{"compound": "O-covered Ru(0001) at a coverage of 15.9 O atoms/nm², starting from the clean surface", "system": "0.76 nm² cell", "method": "RPBE//r2SCAN+rVV10", "remark": "r2SCAN+rVV10 missed its lab check on level shifts", "electron work function [eV]": 6.03, "work function change relative to the unmodified surface [eV]": 1.24}
{"compound": "Cl adsorbed on clean RuAl(110), coverage 4.0 nm⁻²", "system": "1.00 nm² cell", "method": "r2SCAN+rVV10", "remark": "r2SCAN+rVV10's magnetism here may be an artefact; this method missed its lab check on level shifts", "electron work function [eV]": 5.02, "work function change relative to the unmodified surface [eV]": 0.19}
{"compound": "Cl-covered Pt(111) at a coverage of 5.0 Cl atoms/nm², starting from the clean surface", "system": "0.80 nm² cell", "method": "RPBE//r2SCAN+rVV10", "remark": "r2SCAN+rVV10 missed its lab check on level shifts; r2SCAN+rVV10's magnetism here may be an artefact", "electron work function [eV]": 5.34, "work function change relative to the unmodified surface [eV]": -0.16}
{"compound": "bare tungsten(110)", "system": "full inhibitor layer of 1-hexene (bound by BuCHCH2 → C6H11* + ½ H2), 1.48 nm² cell, 3.4 molecules per nm²", "method": "r2SCAN+rVV10", "workfunction [eV]": 3.04}
{"compound": "TaN", "space_group": "P-6m2, hexagonal", "system": "freestanding NW (wire axis ∥ [0001], D = 0.62 nm), 8 atoms per repeat, as Ta4N4", "method": "DFT (r2SCAN)", "remark": "this method missed its lab check on elements' work functions; partly reconstructed from the ideal cut; magnetic here, unlike the bulk, perhaps spuriously", "Φ [eV]": 3.67}
{"compound": "one Pd atom on a perfect, vacancy-free 1T-TiS2 ML sheet (freestanding)", "system": "where it lands, in a periodic sheet of 48 atoms", "method": "r2SCAN+rVV10", "work function of the face carrying the atom [eV]": 5.65}
{"compound": "NbP", "space_group": "I41md, tetragonal", "system": "freestanding NW (wire axis ∥ [100], D = 1.21 nm), 24 atoms per repeat, as Nb12P12", "method": "PBEsol on rescaled r2SCAN geometries", "remark": "this method missed its lab check on elements' work functions", "Φ [eV]": 4.23}
{"compound": "C5H4Et adsorbed on Ni(111)", "system": "0.85 nm² cell", "method": "rev-vdW-DF2", "remark": "a forced packing, past saturation", "surface work function at 4.7 adsorbates/nm² [eV]": 3.83, "average QTAIM (Bader) charge per adsorbate at 4.7 nm⁻² [e]": -0.37}
{"compound": "Co adlayer on the Si-terminated CoSi2(111) surface", "system": "1.12 nm² cell", "method": "rev-vdW-DF2", "surface work function at 0.9 adsorbates/nm² [eV]": 5.06, "average QTAIM (Bader) charge per adsorbate at 0.9 nm⁻² [e]": -0.28, "surface work function at 2.7 adsorbates/nm² [eV]": 4.92, "average QTAIM (Bader) charge per adsorbate at 2.7 nm⁻² [e]": -0.30, "surface work function at 5.4 adsorbates/nm² [eV]": 4.79, "average QTAIM (Bader) charge per adsorbate at 5.4 nm⁻² [e]": -0.36}
{"compound": "O-covered IrAl(110) surface with Al/Ir termination (atomic O adlayer)", "system": "1.02 nm² cell", "method": "rev-vdW-DF2", "remark": "the surface itself rearranges", "surface work function at 13.7 adsorbates/nm² [eV]": 5.71, "average QTAIM (Bader) charge per adsorbate at 13.7 nm⁻² [e]": -1.36, "surface work function at 15.6 adsorbates/nm² [eV]": 5.80, "average QTAIM (Bader) charge per adsorbate at 15.6 nm⁻² [e]": -1.36}
{"compound": "single Mg atom on free-standing graphene with a six-atom vacancy (one ring removed) whose 6 edge atoms are each terminated by one H", "system": "where it lands, in a periodic sheet of 72 atoms", "method": "r2SCAN+rVV10", "work function of the face carrying the atom [eV]": 4.16}
{"compound": "C2H4 adlayer on the Ir(211) surface", "system": "1.09 nm² cell", "method": "rev-vdW-DF2", "surface work function at 3.7 adsorbates/nm² [eV]": 4.49, "average QTAIM (Bader) charge per adsorbate at 3.7 nm⁻² [e]": -0.12, "surface work function at 5.5 adsorbates/nm² [eV]": 4.47, "average QTAIM (Bader) charge per adsorbate at 5.5 nm⁻² [e]": -0.19, "surface work function at 6.4 adsorbates/nm² [eV]": 4.39, "average QTAIM (Bader) charge per adsorbate at 6.4 nm⁻² [e]": -0.20}
{"compound": "F-covered Cu(111) at a coverage of 9.1 F atoms/nm², starting from the clean surface", "system": "0.66 nm² cell", "method": "rev-vdW-DF2//r2SCAN+rVV10", "remark": "r2SCAN+rVV10 missed its lab check on level shifts", "electron work function [eV]": 6.90, "work function change relative to the unmodified surface [eV]": 1.84}
{"compound": "HCOO adlayer on the Mo(111) surface", "system": "1.2 nm² cell", "method": "rev-vdW-DF2", "remark": "the surface itself rearranges", "surface work function at 11.6 adsorbates/nm² [eV]": 6.07, "average QTAIM (Bader) charge per adsorbate at 11.6 nm⁻² [e]": -0.79}
{"compound": "Cl adsorbed on clean TiN(100), coverage 2.8 nm⁻²", "system": "0.71 nm² cell", "method": "r2SCAN+rVV10", "electron work function [eV]": 5.19, "work function change relative to the unmodified surface [eV]": 2.39}
{"compound": "TiSi2", "space_group": "Fddd, orthorhombic", "system": "freestanding 0.87 nm (111) film, with a the shortest axis and c the longest, 14 atomic layers, both faces Si-terminated and cut 0.28 Å above the next Si layer", "method": "DFT (r2SCAN)", "remark": "this method missed its lab check on elements' work functions; partly reconstructed from the ideal cut", "Φ [eV]": 5.03}